Calculated properties

MACE-MPA-0 (machine-learned potential) run on VPt₃Zn₂ (space group P4/mmm, #123) finished: B_0 = 195 GPa
rVV10 run on RhMn₂NiSe₈ (space group C2/m, #12) (remark: not the ground state) finished: B_0 = 49 GPa
GAM run on Ba₂TiSnO₆ (space group P4/mmm, #123) finished: B_0 = 140 GPa
GGA-PBEsol run on Ba₂ZnNAs (space group P2₁/m, #11) finished: B_0 = 47 GPa
PET-OMat-S (machine-learned potential) run on Sc₂Ti₂Cu₈InGa₃ (space group I4/mmm, #139) finished: B_0 = 91 GPa
MACE-MPA-0 (machine-learned potential) run on Pt₄CuSn (space group C2/m, #12) finished: B_0 = 192 GPa
GGA-PBEsol run on SrPdZnGa2 (space group I-4m2) finished: B_0 = 70 GPa
GGA-PBEsol run on K₂O₆ICl (space group Pm, #6) finished: B_0 = 19 GPa
GGA-PBEsol run on La4SnPb3O4 (space group I4mm) finished: B_0 = 63 GPa
SevenNet-l3i5 (machine-learned potential) run on Zn₂GeSi₂O₈ (space group C2/m, #12) finished: B_0 = 77 GPa
EAM (force field) run on WPd4 (space group I4/m) finished: B_0 = 159 GPa
MACE-MPA-0 (machine-learned potential) run on Cd₈Se₃STe₄ (space group Pm, #6) finished: B_0 = 37 GPa